{"formula": "diamond cubic Si", "case": "bismuth-nitrogen pair (Bi_{Si}–N_{i}), charge +2, Cs symmetry, local vibrational mode: the 2nd highest of 3", "xc": "r2SCAN meta-GGA", "ν_harm(¹⁵N) − ν_harm(¹⁴N) for isotopic substitution of the defect N [cm-1]": -21.3}